C<sub>6</sub>H<sub>6</sub>O<sub>7</sub> (P2<sub>1</sub>2<sub>1</sub>2<sub>1</sub>) by r2SCAN+rVV10 -> hole effective mass (harmonic mean over directions) 7.172 mₑ
monoclinic benzene (C<sub>6</sub>H<sub>6</sub>) (P2<sub>1</sub>/c), +3% biaxial strain in the (001) plane, other dimensions held by HSE06+D3 (remark: doubtful) -> hole effective mass (harmonic mean over directions) 2.898 mₑ
YGaN<sub>2</sub> (P3m1), at 3 GPa by r²SCAN (remark: doubtful) -> hole effective mass (harmonic mean over directions) 8.854 mₑ
tetragonal perovskite SrZrO<sub>3</sub>, at 6 GPa by PBEsol (remark: doubtful) -> hole effective mass (harmonic mean over directions) 0.770 mₑ
Sr<sub>2</sub>Ca<sub>4</sub>SeTe<sub>5</sub> (C2/m), -2% uniaxial strain along [010] by PBEsol -> hole effective mass (harmonic mean over directions) 0.336 mₑ, total energy per atom referenced to zero strain 2.248 meV atom⁻¹, applied uniaxial stress (σ > 0 for tension) -1.108 GPa
MgCdHg<sub>2</sub>Te<sub>4</sub> (I-42m) by PBEsol (remark: doubtful: the gap is so narrow that the bands may be inverted) -> hole effective mass (harmonic mean over directions) 0.080 mₑ
C<sub>4</sub>H<sub>4</sub>O<sub>2</sub> (P2<sub>1</sub>), at 0.5 GPa by HSE06+D3 (remark: doubtful: two programs disagree under rVV10) -> hole effective mass (harmonic mean over directions) 2.564 mₑ
B<sub>6</sub>As<sub>5</sub>Sb (Cm), +2% biaxial strain in the (001) plane, other dimensions held by PBEsol -> hole effective mass (harmonic mean over directions) 0.241 mₑ, total energy per atom referenced to zero strain 11.28 meV atom⁻¹, average of the two in-plane principal stresses (tension taken as positive) 6.100 GPa
Ga<sub>3</sub>Al<sub>3</sub>P<sub>4</sub>Sb<sub>2</sub> (P3m1) by HLE17 (remark: doubtful: the gap is so narrow that the bands may be inverted) -> hole effective mass (harmonic mean over directions) 0.252 mₑ
SrCd<sub>2</sub>Cl<sub>6</sub> (C2/m) by PBEsol (remark: doubtful) -> hole effective mass (harmonic mean over directions) 2.197 mₑ
elpasolite Cs<sub>2</sub>NaScCl<sub>6</sub>, on the lattice of Cs2NaTbCl6 by PBEsol+SOC (remark: doubtful) -> hole effective mass (harmonic mean over directions) 1.922 mₑ
delafossite LaCuO<sub>2</sub> (R-3m), +3% biaxial strain in the (11-20) plane, other dimensions held by PBEsol (remark: doubtful) -> hole effective mass (harmonic mean over directions) 2.112 mₑ
Mg<sub>2</sub>NaAlSe<sub>4</sub> (I-42m) by PBEsol (remark: doubtful) -> hole effective mass (harmonic mean over directions) 0.529 mₑ
Sc2VPO8 (I-4m2) by PBEsol+U -> hole effective mass (harmonic mean over directions) 4.935 mₑ
BeMg<sub>3</sub>S<sub>2</sub>Se<sub>2</sub> (R3m) by PBEsol -> hole effective mass (harmonic mean over directions) 0.572 mₑ
CTe2 (Pbcn), -2.4% biaxial strain in the (001) plane by r2SCAN+D3(BJ) -> hole effective mass (harmonic mean over directions) 0.322 mₑ, total energy per atom referenced to zero strain 1.913 meV atom⁻¹, average of the two in-plane principal stresses (tension taken as positive) -0.383 GPa